orthorhombic Ba3PO2N2H [Pnma, no. 62] (carriers: holes) was studied in HSE06 with spin-orbit coupling where it matters, averaged at 300 K, over all directions, where its mean hole mass in HSE06 equals 2.41 mₑ.
Within DFT-r2SCAN, HfCo2Ni6Pt19Ag6Au2 [P-3m1] is found to have a volume of 15.0 Å³/atom.